Computed values

tetragonal In1 K1 Te2 (No. 140), substitutional Pb impurity at the In site ($\mathrm{Pb_{In}}$), 1 in 8
functional: r2SCAN
remark: doubtful: the moment doesn't fit the electron count, so bands are partly filled on this k-mesh
total spin moment m$_s$ of the cell: 0.545 Bohr magnetons
largest local spin magnetic moment μ$_{spin}$: 0.063 Bohr magnetons

B1 indium mononitride, (001) surface plane, 7.1 Å film
functional: PW91
DOS near E$_F$ (about ±0.2 eV): 0.148 states/eV per atom

rhombohedral As1 Cd1 P1 Sn1 (No. 160), (11$\bar{2}$0) surface plane, 8.5 Å film
functional: LDA
remark: doubtful: it includes the strain energy of another functional's geometry
specific surface energy: 0.6 J/m^2

rhombohedral B1 Nb1 Si1 Zr1 (No. 160), (11$\bar{2}$0) surface plane, 6.8 Å film
functional: PBE
mean nearest-neighbor separation: 2.312 Å
separation of the film's two opposite outermost atomic planes: 5.764 Å
shortest interatomic distance: 2.175 Å

pyrite-type PtSb2 (Pa-3), (001) surface, 6.5 Å film
functional: r2SCAN
EA: 4.6 eV

rhombohedral C1 N1 Nb1 Ti1 (No. 160), (11$\bar{2}$0) surface plane, 7.7 Å film
functional: PBE
DOS near E$_F$ (about ±0.2 eV): 0.478 states/eV per atom

tetragonal Cs5 H2 K1 Te2 (No. 139)
functional: PBEsol
incompressibility: 14 GPa

rutile-type zirconium(IV) oxide (No. 136), (001) surface plane, 8.2 Å film
functional: SevenNet-l3i5 (machine-learned potential)
specific surface energy: 1.7 J/m^2
measured: ZrO2 (monoclinic, P21/c): mean surface energy 1.9 J/m² (surface enthalpy, derived from experimental data)

cubic gold diantimonide (No. 205), neutral Au on the Sb site ($\mathrm{Au_{Sb}}$), 24-atom cell
functional: RPBE
DOS near E$_F$ (about ±0.4 eV): 0.442 states/eV per atom

trigonal Mo1 Se2 Te2 Zr1 (No. 156), substitutional As impurity at the Se site ($\mathrm{As_{Se}}$) (next to 3 Zr), 1 in 8
functional: rev-vdW-DF2
DOS near E$_F$ (about ±0.4 eV): 0.417 states/eV per atom

trigonal Ba1 O3 Sr2 (No. 164), (10$\bar{1}$0) surface plane, 9.6 Å film
functional: PBEsol
EA: 2.1 eV

Co (Fm-3m), (001) surface, 13.8 Å film
functional: RPBE
work function: 4.4 eV
measured: Co (fcc, Fm-3m): work function 5 eV